Al2TeO6 (space group P4_2/mnm, no. 136) by hybrid DFT (HSE06) -> calculated band gap 4.23 eV
Ga2Al3Sb3Te3 (space group P1, no. 1) by r2SCAN+rVV10 -> magnetic moment 0.00 μB per atom
Li6Sn4S5 (space group C2/m) by hybrid DFT (HSE06) -> calculated least direct gap 0.54 eV
FeSb(P2O7)2 (space group Pna2_1, no. 33) by r2SCAN+U -> largest atomic moment 4.10 μB, magnetisation 0.00 T, lead of parallel spins over the best other order -1 meV per magnetic atom
La2BeO4 (space group Pnma, no. 62) by DFT (r2SCAN) -> volume 15.3 Å³ per atom
In7As5S3 (space group P3m1) by r2SCAN+rVV10 -> shear modulus 16 GPa, Young's modulus 44 GPa
MgSi2C2 (space group P63/mmc) by hybrid DFT (HSE06) -> formation energy -0.12 eV per atom
Rb3Lu5Ta2O14 (space group Cmcm) by r2SCANh -> volume 18.4 Å³ per atom
K2Ba6Cd7Sn9Ge30 (space group R3), (3-1-21) surface by r2SCAN+rVV10 (remark: may be polar) -> surface energy 0.80 J/m²
Ag3Cu8AuO6 (space group P-1, no. 2) by strained cells' levels (r2SCAN, without spin-orbit coupling) -> electrons' deformation potential 4.2 eV
Pt2TiO6 (space group P4_2/mnm, no. 136), temperature: 300 by Boltzmann equation in the hybrid HSE06 -> mean lattice thermal conductivity at 300 K by the Boltzmann equation in HSE06 33.76 W/(m K), lattice thermal conductivity in its worst direction at 300 K by the Boltzmann equation in HSE06 30.40 W/(m K), ratio of the best direction's lattice thermal conductivity to the worst's at 300 K by the Boltzmann equation in HSE06 1.33, mean width of the phonons, as a share of their frequency, at 300 K by the Boltzmann equation in HSE06 0.73 %, share of the lattice thermal conductivity that is tunnelling between modes at 300 K by the Boltzmann equation in HSE06 1.10 %
Ca7Si16O39 (space group R3, no. 146) by PBEsol, of the electrons alone, at long wavelengths -> refractive index 1.544, birefringence 0.057
CaHgO2(01-12) (space group R-3m, no. 166) by DFT (r2SCAN) -> ionization energy 5.44 eV
Ho3AsSeS (space group P6_3mc, no. 186) by r2SCAN+rVV10 -> redness a* less yellowness b* 3.0
Hf4CN3 (space group P4/mmm) by DFT (r2SCAN) -> magnetic moment 0.00 μB per atom
FeRhO3 (space group C2/m, no. 12) by r2SCAN+U -> largest atomic moment 3.65 μB, magnetisation 0.00 T, lead of parallel spins over the best other order -191 meV per magnetic atom
Be18Si5C14(101) (space group P-4m2, no. 115) by DFT (r2SCAN) (remark: may be polar) -> surface energy 2.55 J/m²
Zr5Pb2Te(011) (space group Cmcm, no. 63) by r2SCAN+rVV10 -> surface energy 1.43 J/m²
Cs3Ti2S2Br7 (space group Cmcm) by r2SCAN with independent particles and HSE06's gap, where absorption reaches 1 per μm -> photon energy at which absorption reaches 1 per μm 2.47 eV
Al2O3 (space group R-3, no. 148), temperature: 300 by Boltzmann equation in r2SCAN -> mean lattice thermal conductivity in r2SCAN at 300 K 12.0 W/(m K), lattice thermal conductivity in its worst direction at 300 K by the Boltzmann equation in r2SCAN 11.55 W/(m K), ratio of the best direction's lattice thermal conductivity to the worst's at 300 K by the Boltzmann equation in r2SCAN 1.06, mean width of the phonons, as a share of their frequency, at 300 K by the Boltzmann equation in r2SCAN 1.83 %, share of the lattice thermal conductivity that is tunnelling between modes at 300 K by the Boltzmann equation in r2SCAN 11.37 %; vs experiment: Al2O3 (alumina): thermal conductivity = 36 W/(m K) (ceramic, 300 K)
FeSi-type MnSi by r2SCAN, with independent particles -> film's extinction coefficient k at 193 nm 2.52, film's refractive index n at 193 nm 3.01, thickness for an optical density of 3 at 193 nm 40 nm
Zn2MnF6 (space group C2/m) by r2SCANh -> calculated band gap 3.74 eV
Zr8Tc (space group C2/m, no. 12) by DFT (r2SCAN) -> volume 22.2 Å³ per atom
TiV2Si (space group Ama2, no. 40) by DFT (r2SCAN) -> calculated band gap 0.00 eV
Ag3BO3 (space group R-3c) by hybrid DFT (HSE06) -> calculated band gap 2.27 eV
chalcopyrite AgAlSe2 (space group I-42d, no. 122) by DFT (r2SCAN) -> bulk modulus 59 GPa
BaLaInSe4 (space group P2_1, no. 4) by r2SCAN+rVV10 -> shear modulus 20 GPa, Young's modulus 50 GPa
MgGe3Se4 (space group R3, no. 146) by B3LYP, of the electrons alone, at long wavelengths -> birefringence 0.116, refractive index 2.966
Mg2TiO3 (space group P-3m1, no. 164) by r2SCAN+U -> volume 9.7 Å³ per atom
Li4Zn3Al (space group P-4m2, no. 115) by DFT (r2SCAN) -> density 3.60 g/cm³, energy above competing phases -1 meV/atom, cohesive energy 2.01 eV/atom, states at Fermi level 0.26 per eV per atom
BeZn2GeP2Se2 (space group P-4m2, no. 115), temperature: 300 by Boltzmann equation in PET-MAD, on a structure that the potential relaxed and DFT didn't -> share of the lattice thermal conductivity that is tunnelling between modes at 300 K by the Boltzmann equation in a learned potential 0.24 %, share of the heat-carrying phonons' scattering that is by four-phonon collisions at 300 K by the Boltzmann equation in a learned potential 7.8 %, free path beyond which half of the heat is carried at 300 K by the Boltzmann equation in a learned potential 271.8 nm, lattice thermal conductivity along a at 300 K by the Boltzmann equation in a learned potential 34.18 W/(m K), lattice thermal conductivity along b at 300 K by the Boltzmann equation in a learned potential 34.18 W/(m K), lattice thermal conductivity along c at 300 K by the Boltzmann equation in a learned potential 21.73 W/(m K)
YScTe2Se2 (space group P-1, no. 2) by DFT (r2SCAN) -> bulk modulus 43 GPa